| Crystal | Space group | System | Functional | Remark | Result |
|---|---|---|---|---|---|
| Heusler CuNi₂Sn | - | r2SCAN-optimized geometry | LAK + Boltzmann transport with a constant mean free path | the same calculation in r2SCAN missed its lab check; the lattice has imaginary phonons at 295 K in one or more functionals | apparent carrier concentration from the magnitude of the mean Hall coefficient at 295 K 61.9 ×10²² cm⁻³; carrier Hall mobility normalised to a mean free path of 1 nm at 295 K 0.142 cm2/V·s |
| isolated neutral B–Bi atom pair | - | most stable electronic state found, E = 0 for the dissociated atoms | scalar-relativistic CCSD(T) | not checked against measurements; lacks spin-orbit coupling, which matters here | pair interaction energy at an interatomic distance of 0.8 Å 147.1 eV; pair interaction energy at an interatomic distance of 0.9 Å 92.19 eV; pair interaction energy at an interatomic distance of 1 Å 58.93 eV; pair interaction energy at an interatomic distance of 1.1 Å 37.91 eV; pair interaction energy at an interatomic distance of 1.2 Å 24.15 eV; pair interaction energy at an interatomic distance of 1.3 Å 14.94 eV |
| C14 YOs2 | P63/mmc | r2SCAN structure | r2SCAN+SOC + Boltzmann transport with a constant mean free path | the same calculation in r2SCAN missed its lab check; a component's sign depends on the scattering that is assumed | ordinary low-field Hall coefficient R_H for B ∥ a at 295 K (negative for electrons) -0.216 ×10⁻¹⁰ m³/C; normal Hall coefficient at 295 K in a weak magnetic field parallel to c (negative for n-type conduction) -2.37 ×10⁻¹⁰ m³/C; ordinary Hall coefficient R_0 in the weak-field limit at 295 K, averaged over directions (negative for electron-like carriers) -0.935 ×10⁻¹⁰ m³/C |
| dissociative electron ionisation of an isolated RuH(PF₃)₄ molecule giving neutral Ru(PF₃)₄, H⁺ and 2 outgoing electrons | - | - | r2SCAN-D4//ωB97X-D3(BJ) | not checked against measurements | thermochemical reaction threshold ΔE(0 K) 16.39 eV |
| H-covered GaN(0001) surface | - | reaction InCH3(g) + H* → InH(CH3)* (insertion in a surface bond) at a surface Ga atom, H coverage of 3/4 monolayer, surface supercell of 1.05 nm² | r2SCAN+rVV10 | not checked against measurements; other bonds change too | activation energy of the reverse reaction 1.56 eV |
| substitutional Cu at the Al site 2.1 Å below the Al/Co-terminated CoAl(110) surface | - | - | BEEF-vdW on rescaled rev-vdW-DF2 geometries | the same calculation in rev-vdW-DF2 missed its lab check on pure metals | substitutional formation energy E_form (Cu supplied by solid copper, Al removed to solid aluminum) 1.89 eV; segregation energy relative to the equivalent site 4.1 Å below the surface (negative if this site is favored) 0.08 eV |
| adsorbed layer of I atoms on Si-terminated Mo₃Si(110) | - | cell cross-section 1.35 nm^2 | r2SCAN+rVV10//rev-vdW-DF2 | not checked against measurements | ΔE_f per adsorbate at 7.4 nm^-2 vs. I2(g), mean -1.36 eV |
| L10 IrNb | - | - | HSE06 | not checked against measurements; the lattice has imaginary phonons at 295 K in one or more functionals | A_FS (sum of spin-up and spin-down) 50.9 Å⁻²; v_F (Fermi-surface average) 8.45 ×10⁵ m/s; DOS at E_F 0.650 states/(eV atom) |
| the reaction Hf(N(CH3)2)(NH3)* → Hf(N(CH3)2)* + NH3* on Hf/N-terminated HfN(100) | - | - | harmonic transition-state theory on RPBE//rev-vdW-DF2 | the program warned about an electronic state | log₁₀ of the forward rate constant k_f (s⁻¹) at 200 °C 1.3; log₁₀ of the forward rate constant k_f (s⁻¹) at 300 °C 3.2; log₁₀ of the forward rate constant k_f (s⁻¹) at 400 °C 4.5; base-10 logarithm of the per-site reverse rate constant in s⁻¹ at 300 °C and unit coverages 5.7 |
| α-cristobalite SiO₂(101) slab with single (Q3) silanols at a coverage of 4.9 nm⁻² | - | C atom (in CHNO; bonded to O and N, and to O of the surface) of reacted HNCO (turned into CH2NO2 (with OH from the slab, on Si)), adsorbate coverage of 0.61 per nm² | r2SCAN ΔSCF on r2SCAN+rVV10 geometries | its lab check passed, but had no case like this; other products may be lower | C 1s core-electron binding energy (CEBE) from the adsorbate-free substrate's vacuum level on a scale anchored to one measured line 295.55 eV |
| a-InGaZnO₄ (low density, 4.75 g/cc) | - | O atom (bonded to 1 In and 2 Zn; 2.96 Å from the defect) at an O vacancy holding one H (charge +1; as H on metal; the missing O was bonded to 2 Ga and 1 Zn; nearest metals Ga at 1.7 Å, Ga at 1.9 Å, Zn at 2.3 Å, Ga at 3.6 Å and In at 3.8 Å) | LAK on r2SCAN geometries | such values missed their lab check; a learned potential made the glass | ¹⁷O NMR quadrupolar coupling parameter C_Q 5.09 MHz |
| the third intermediate in the aqueous cleavage of the Si-O bond of Si(OSiH3)2(NH2)-OSiH3 (a cluster model of silicon oxynitride) by acid hydrolysis with H3O⁺ | - | 3 further explicit waters, etchant at 1 mol/L, associative path; at this point: adduct | B3LYP-D4/C-PCM | - | length of the Si–O bond to the leaving group 1.871 angstrom |